Within PBE0-D3(BJ)//ωB97X-D3(BJ), the gas-phase dissociative ionization e⁻ + In(vinyl)2 → In(vinyl) + C2H3⁺ + 2 e⁻ (remark: not checked against measurements) is found to have a thermochemical reaction threshold ΔE(0 K) of 10.10 eV.

Within binary-encounter-Bethe (BEB) theory on Hartree-Fock orbitals with an ωB97M-V threshold, gaseous PtCl (name: platinum monochloride) (remark: not checked against measurements; Hartree-Fock's electronic state may differ from DFT's) is found to have an ionization rate constant K$_{iz}$ for Maxwellian electrons at T$_{e}$ = 2 eV of 3.7e-16 m³/s, an ionization rate constant K$_{iz}$ for Maxwellian electrons at T$_{e}$ = 3 eV of 2.8e-15 m³/s, an ionization rate constant K$_{iz}$ for Maxwellian electrons at T$_{e}$ = 5 eV of 1.7e-14 m³/s and an ionization rate constant K$_{iz}$ for Maxwellian electrons at T$_{e}$ = 10 eV of 7.8e-14 m³/s.

A Ga atom (bonded to 5 O at 1.87 to 2.16 Å) in amorphous multicomponent oxide with In, Ga and Zn cations in a mole ratio of 3:1:1 (no defects, quench #4) was studied in HSE06 on r²SCAN geometries (remark: such values missed their lab check; a learned potential made the glass), where its ⁷¹Ga quadrupolar coupling constant C_Q equals -14.5 MHz.

An O atom (bonded to 2 In and 2 Zn; 2.64 Å from the defect) at an O vacancy holding one H (charge +1; as H on metal; the missing O was bonded to 2 In, 1 Ga and 1 Zn; nearest metals In at 2.1 Å, Zn at 2.2 Å, In at 2.2 Å, Ga at 2.5 Å and Zn at 3.0 Å) in amorphous multicomponent oxide with In, Ga and Zn cations in a mole ratio of 2:1:1 was studied in r²SCAN (remark: such values missed their lab check; a learned potential made the glass), where its ¹⁷O C_Q equals -1.33 MHz and its quadrupolar asymmetry parameter η$_{Q}$ equals 0.89.

interstitial H at the (101) twin boundary in C54 TiSi2 (2.49 solute atoms per nm², with a the shortest axis and c the longest) was studied in PBEsol + Landauer transport (remark: the same calculation in r2SCAN missed its lab check on pure metals' clean boundaries; the solute hardly binds there; the solute's site lies off the boundary plane; may not be converged), where its solute-induced increase in specific grain boundary resistance equals 0.219 fΩ m², its specific resistance (resistance × area) equals 1.19 fΩ m², its mean electron reflection probability equals 43.3 % and its area-normalized Landauer conductance equals 0.3646 ×10¹⁵ S/m².

The reaction SiHCl3(g) → SiHCl2* + Cl* (dissociative adsorption; SiHCl2 goes to the Ge atom and Cl to the Si atom) at two bonded surface atoms (bare Si and bare Ge) on Si(110) surface with all other surface sites capped by H (surface cell area 1.25 nm²) was studied in r²SCAN+rVV10, where its ΔZPE‡ (transition state minus adsorbed state) equals 0.00 eV, its zero-point vibrational energy (ZPVE) correction to the TS energy, relative to the separated reactants equals 0.01 eV, its zero-point energy correction to the adsorption energy before reaction equals 0.01 eV and its change in zero-point energy from the separated reactants to the product equals 0.04 eV.

Within HSE06, an N dangling bond (backed by three Ga) with added H near the interface of Al2SiO5 on GaN(0001) (interface 2 (Al$_{2}$SiO$_{5}$ on N-polar GaN(000$\bar{1}$)), 1.2 Å into the GaN) (remark: one site in one model) is found to have a net spin polarization N↑ − N↓ in charge state +2 of 0.00 μ_B.

Within HSE06 on r²SCAN geometries, an O atom (bonded to 1 Ga and 2 Zn; 3.12 Å from the defect) at interstitial H (charge -1; as H on metal; nearest metals Ga at 1.6 Å, Ga at 2.1 Å, Zn at 3.3 Å, In at 3.3 Å and Ga at 3.3 Å) in InGaZnO$_{4}$ in the amorphous phase (remark: such values missed their lab check; a learned potential made the glass; usually not the lowest form at this charge) is found to have a ¹⁷O C_Q of 5.07 MHz.